First-principles data

hybrid DFT (HSE06) run on Ag3InAl2Se6 (I-4), (105) surface, terminated by Ag over Se and Ag, from the bulk band edges finished: conduction band minimum below the vacuum level = 4.34 eV
hybrid DFT (HSE06) run on AgGaTeSe (I2_12_12_1), (110) surface, terminated by Se over AgGa, from the bulk band edges finished: conduction band minimum below the vacuum level = 4.46 eV
DFT (r2SCAN) run on ScAlCO (R-3m), (01-12) surface, terminated by Al over O, from the bulk band edges finished: conduction band minimum below the vacuum level = 2.70 eV
hybrid DFT (HSE06) run on SrMnF6 (R-3m), (10-10) surface, terminated by F over 2 F and SrMn, from the bulk band edges finished: conduction band minimum below the vacuum level = 5.80 eV
hybrid DFT (HSE06) run on Ca3VN3 (Cmcm), (110) surface, ending in Ca over N and Ca, from the bulk band edges finished: conduction band minimum below the vacuum level = 0.69 eV
hybrid DFT (HSE06) run on Ho(TeO3)Cl (Pnma), (001) surface, terminated by Cl over O, from the bulk band edges (remark: 4f levels left out) finished: conduction band minimum below the vacuum level = 2.42 eV
DFT (r2SCAN) run on SrHfV2O8 (C2/m), (001) surface, terminated by a half layer of Sr over O, from the bulk band edges finished: conduction band minimum below the vacuum level = 2.25 eV
hybrid DFT (HSE06) run on Sr2Cu(PO4)2 (C2/m), (310) surface, ending in 2 O over O, from the bulk band edges finished: conduction band minimum below the vacuum level = 3.90 eV
DFT (r2SCAN) run on HfTi2Pd4Sb4 (I-42m), (101) surface, ending in Pd over TiSb, from the bulk band edges finished: conduction band minimum below the vacuum level = 3.66 eV
r²SCAN+rVV10 run on Rb2MoS4 (Pnma), (101) surface, ending in Rb over 2 S, S, Mo, Rb, RbS2 and S, from the bulk band edges finished: conduction band minimum below the vacuum level = 3.43 eV
hybrid DFT (HSE06) run on MgCuP (Pnma), (100) surface, terminated by Mg over Cu, from the bulk band edges finished: conduction band minimum below the vacuum level = 2.24 eV
hybrid DFT (HSE06) run on Ba2SnF8 (C2/m), (110) surface, terminated by F over Ba, from the bulk band edges finished: conduction band minimum below the vacuum level = 1.72 eV
hybrid DFT (HSE06) run on V2Fe3Ge2 (R3m), (01-12) surface, terminated by Fe over 2 Ge, from the bulk band edges finished: conduction band minimum below the vacuum level = 3.60 eV
hybrid DFT (HSE06) run on TlZnPO4 (P2_1), (100) surface, terminated by Tl over O, from the bulk band edges finished: conduction band minimum below the vacuum level = 1.96 eV
DFT (r2SCAN) run on YTa3N6 (P2_1/m), (10-3) surface, terminated by N over N and N, from the bulk band edges finished: conduction band minimum below the vacuum level = 4.73 eV
hybrid DFT (HSE06) run on La3AgSiS7 (P63), (11-20) surface, ending in half a plane of Ag2Si2S2 over S, from the bulk band edges finished: conduction band minimum below the vacuum level = 3.42 eV
hybrid DFT (HSE06) run on Lu2Si2O7 (C2/m), (111) surface, terminated by O over LuO, from the bulk band edges finished: conduction band minimum below the vacuum level = 1.05 eV
DFT (r2SCAN) run on MgZrO3 (R3c), (11-20) surface, terminated by O over 2 O, from the bulk band edges finished: conduction band minimum below the vacuum level = 2.26 eV
r²SCAN+U run on MnV2O6 (C2/c), (110) surface, ending in O (out of VO) over V (out of VO) and 2 O, from the bulk band edges finished: conduction band minimum below the vacuum level = 5.84 eV
hybrid DFT (HSE06) run on Si2BP (I-42d), (112) surface, ending in BP over Si, from the bulk band edges finished: conduction band minimum below the vacuum level = 4.56 eV
hybrid DFT (HSE06) run on Na2OsO4 (P-62m), (11-20) surface, terminated by Na3O2 over O, from the bulk band edges finished: conduction band minimum below the vacuum level = 3.10 eV
DFT (r2SCAN) run on B6O (R-3m), (0001) surface, terminated by 3 B over 3 B, from the bulk band edges finished: conduction band minimum below the vacuum level = 5.28 eV
hybrid DFT (HSE06) run on Zr2Ni2GaBi (I-42d), (112) surface, ending in Zr over Zr and 2 Ni, from the bulk band edges finished: conduction band minimum below the vacuum level = 3.04 eV
hybrid DFT (HSE06) run on CuPt-ordered GaAlAs2 (R3m), (11-20) surface, terminated by GaAlAs2 over GaAlAs2, from the bulk band edges finished: conduction band minimum below the vacuum level = 3.81 eV
DFT (r2SCAN) run on TlPrMo2O8 (P4/nnc), (100) surface, ending in 2 O over 2 O and TlPrMo2, from the bulk band edges (remark: 4f levels left out) finished: conduction band minimum below the vacuum level = 3.73 eV
DFT (r2SCAN) run on Hf3SiO8 (I-42m), (112) surface, terminated by O over O and 2 O, from the bulk band edges finished: conduction band minimum below the vacuum level = 2.32 eV
DFT (r2SCAN) run on Sc6MoO12 (R-3), (0001) surface, ending in 3 O over 3 O and 3 Sc, from the bulk band edges finished: conduction band minimum below the vacuum level = 4.19 eV
r²SCAN+rVV10 run on Bi3ScSe6 (P2_1/m), (100) surface, terminated by BiSe over Se, from the bulk band edges finished: conduction band minimum below the vacuum level = 3.79 eV
hybrid DFT (HSE06) run on Sr2ZnHfS5 (Cmc2_1), (130) surface, terminated by S over S and S, from the bulk band edges finished: conduction band minimum below the vacuum level = 4.27 eV
hybrid DFT (HSE06) run on ScPSe2S2 (P-1), (001) surface, terminated by S over Se, from the bulk band edges finished: conduction band minimum below the vacuum level = 4.46 eV
hybrid DFT (HSE06) run on half-Heusler ZrCoBi, (110) surface, terminated by ZrCoBi over ZrCoBi, from the bulk band edges finished: conduction band minimum below the vacuum level = 3.01 eV
hybrid DFT (HSE06) run on Ba2Sc2O5 (Pbam), (010) surface, terminated by O over BaSc, from the bulk band edges finished: conduction band minimum below the vacuum level = 0.36 eV